First-principles data

| crystal | symmetry | theory | result | observed |
|---|---|---|---|---|
| orthorhombic Ag2CaNi2Si4Sr | C222 | MACE-MPA-0 (machine-learned potential) | shear modulus (Hill average) 43.01 GPa; Young's modulus (Hill average) 110.4 GPa; highest zone-centre vibration of the computed cell 367.5 cm⁻¹; energy of mixing from CaNiAgSi2 and SrNiAgSi2 in the I-4m2 structure 4.720 meV/atom; Poisson's ratio (Hill average) 0.283; longitudinal speed of sound in a polycrystal 5.184 km/s | - |
| cubic AgBaSrZn | F-43m | PET-OMat-S (machine-learned potential) | shear modulus (Hill average) 13.99 GPa; Young's modulus (Hill average) 35.05 GPa; elastic constant C11 41.13 GPa; elastic constant C12 14.80 GPa; elastic constant C44 14.58 GPa; Poisson's ratio (Hill average) 0.252 | - |
| orthorhombic Ba2O4Sn | Fddd | rigid-ion Morse (force field) | shear modulus (Hill average) 10.83 GPa; Young's modulus (Hill average) 30.16 GPa; Poisson's ratio (Hill average) 0.392; longitudinal speed of sound in a polycrystal 3.428 km/s; transverse speed of sound in a polycrystal 1.442 km/s; elastic Debye temperature 176.5 K | - |
| orthorhombic AgAsO4Sr | Cmcm | MACE-MPA-0+D3(BJ) (machine-learned potential) | shear modulus (Hill average) 24.17 GPa; Young's modulus (Hill average) 65.85 GPa; Poisson's ratio (Hill average) 0.362; longitudinal speed of sound in a polycrystal 4.667 km/s; transverse speed of sound in a polycrystal 2.169 km/s; elastic Debye temperature 292.1 K | - |
| monoclinic Pb2S2SeSn2Te | Cm | DFT-PBEsol | shear modulus (Hill average) 29.87 GPa; Young's modulus (Hill average) 75.68 GPa; highest zone-centre vibration of the computed cell 179.3 cm⁻¹; energy of mixing from Pb2Sn2S3Se and Pb2Sn2Te3Se in the Cm structure 12.04 meV/atom; Poisson's ratio (Hill average) 0.267; longitudinal speed of sound in a polycrystal 3.643 km/s | - |
| CaCN2 | P63/mmc | DFT-PBEsol | shear modulus (Hill average) 19.04 GPa; Young's modulus (Hill average) 52.69 GPa; elastic constant C11 103.2 GPa; elastic constant C12 39.94 GPa; elastic constant C13 56.03 GPa | - |
| hexagonal AuCuZr | P-6m2 | MACE-MPA-0 (machine-learned potential) | shear modulus (Hill average) 45.31 GPa; Young's modulus (Hill average) 122.3 GPa; elastic constant C11 229.9 GPa; elastic constant C12 116.8 GPa; elastic constant C13 90.90 GPa; elastic constant C33 177.4 GPa | - |
| tetragonal AlPt2Zn | P4/mmm | SevenNet-0 (machine-learned potential) | shear modulus (Hill average) 19.22 GPa; Young's modulus (Hill average) 55.65 GPa; highest zone-centre vibration of the computed cell 286.5 cm⁻¹; Poisson's ratio (Hill average) 0.447; longitudinal speed of sound in a polycrystal 3.844 km/s; transverse speed of sound in a polycrystal 1.186 km/s | - |
| orthorhombic LuMoN3 | Ama2 | PET-OMat-S (machine-learned potential) | shear modulus (Hill average) 56.99 GPa; Young's modulus (Hill average) 150.1 GPa; Poisson's ratio (Hill average) 0.317; longitudinal speed of sound in a polycrystal 5.381 km/s; transverse speed of sound in a polycrystal 2.783 km/s; elastic Debye temperature 383.7 K | - |
| orthorhombic AuBa3SrZn | Pmm2 | MACE-MPA-0 (machine-learned potential) | shear modulus (Hill average) 6.74 GPa; Young's modulus (Hill average) 18.04 GPa; highest zone-centre vibration of the computed cell 101.7 cm⁻¹; Poisson's ratio (Hill average) 0.339; longitudinal speed of sound in a polycrystal 2.393 km/s; transverse speed of sound in a polycrystal 1.181 km/s | - |
| cubic AlCuGa | F-43m | SevenNet-0 (machine-learned potential) | shear modulus (Hill average) 20.70 GPa; Young's modulus (Hill average) 57.76 GPa; elastic constant C11 111.6 GPa; elastic constant C12 82.11 GPa; elastic constant C44 26.00 GPa; Poisson's ratio (Hill average) 0.395 | - |
| orthorhombic AsIn3P2 | Pmm2 | PET-OMAD-S (machine-learned potential) | shear modulus (Hill average) 29.24 GPa; Young's modulus (Hill average) 75.66 GPa; Poisson's ratio (Hill average) 0.294; Vickers hardness (empirical estimate) 4.415 GPa; longitudinal speed of sound in a polycrystal 4.448 km/s; transverse speed of sound in a polycrystal 2.403 km/s | - |
| CdZn4Se4Te | Imm2 | Stillinger-Weber (force field) | shear modulus (Hill average) 28.00 GPa; Young's modulus (Hill average) 73.49 GPa; Poisson's ratio (Hill average) 0.312; longitudinal speed of sound in a polycrystal 4.331 km/s; transverse speed of sound in a polycrystal 2.263 km/s; elastic Debye temperature 258.4 K | - |
| tetragonal ordered Mg0.2Cd0.8Se | I-4 | PET-OMAD-S+D3(BJ) (machine-learned potential) | shear modulus (Hill average) 12.83 GPa; Young's modulus (Hill average) 35.71 GPa; elastic constant C11 68.59 GPa; elastic constant C12 45.89 GPa; elastic constant C13 50.28 GPa; elastic constant C33 63.67 GPa | - |
| hexagonal LaPtSb | P6_3mc | MACE-MPA-0 (machine-learned potential) | shear modulus (Hill average) 33.10 GPa; Young's modulus (Hill average) 87.77 GPa; elastic constant C11 158.9 GPa; elastic constant C12 99.25 GPa; elastic constant C13 54.47 GPa; elastic constant C33 86.66 GPa | - |
| tetragonal Bi2O2Se | I4/mmm | PET-OMAD-S (machine-learned potential) | shear modulus (Hill average) 30.33 GPa; Young's modulus (Hill average) 81.21 GPa; elastic constant C11 180.3 GPa; elastic constant C12 63.34 GPa; elastic constant C13 35.48 GPa; elastic constant C33 139.0 GPa | Young's modulus = 59.9 GPa |
| hexagonal BaO3Pd | P6_3mc | DFT-PBEsol | shear modulus (Hill average) 28.21 GPa; Young's modulus (Hill average) 74.65 GPa; elastic constant C11 120.6 GPa; elastic constant C12 43.47 GPa; elastic constant C13 28.70 GPa; elastic constant C33 198.3 GPa | - |
| trigonal CaF6LiY | P3 | DFT-PBEsol | shear modulus (Hill average) 42.01 GPa; Young's modulus (Hill average) 108.0 GPa; elastic constant C11 120.0 GPa; elastic constant C12 54.90 GPa; elastic constant C13 63.39 GPa | - |
| tetragonal B7N4P3 | I-4m2 | GFN1-xTB (tight binding) | shear modulus (Hill average) 208.0 GPa; Young's modulus (Hill average) 492.7 GPa; elastic constant C11 570.1 GPa; elastic constant C12 65.52 GPa; elastic constant C13 144.1 GPa | - |
| tetragonal AsBe2Li2P | P4mm | PET-OMAD-S (machine-learned potential) | shear modulus (Hill average) 41.14 GPa; Young's modulus (Hill average) 100.8 GPa; elastic constant C11 158.3 GPa; elastic constant C12 20.32 GPa; elastic constant C13 22.24 GPa; elastic constant C33 109.2 GPa | - |
| Ga2AlBN4 | P-42m | PET-OMAD-S (machine-learned potential) | shear modulus (Hill average) 136.8 GPa; Young's modulus (Hill average) 340.4 GPa; elastic constant C11 356.8 GPa; elastic constant C12 157.0 GPa; elastic constant C13 160.9 GPa; elastic constant C33 322.0 GPa | - |
| orthorhombic SiWZr | Fmmm | PET-OMat-S (machine-learned potential) | shear modulus (Hill average) 107.7 GPa; Young's modulus (Hill average) 271.0 GPa; Poisson's ratio (Hill average) 0.258; longitudinal speed of sound in a polycrystal 5.690 km/s; transverse speed of sound in a polycrystal 3.249 km/s; elastic Debye temperature 422.7 K | - |
| orthorhombic AlGa3In2Sb6 | Pmm2 | PET-MAD-S 1.6 (machine-learned potential) | shear modulus (Hill average) 25.25 GPa; Young's modulus (Hill average) 64.00 GPa; Poisson's ratio (Hill average) 0.268; Vickers hardness (empirical estimate) 3.812 GPa; longitudinal speed of sound in a polycrystal 3.858 km/s; transverse speed of sound in a polycrystal 2.174 km/s | - |
| rhombohedral Al2NP | R3m | rev-vdW-DF2 | shear modulus (Hill average) 57.41 GPa; Young's modulus (Hill average) 146.7 GPa; elastic constant C11 186.9 GPa; elastic constant C12 61.94 GPa; elastic constant C13 59.64 GPa; elastic constant C33 266.6 GPa | - |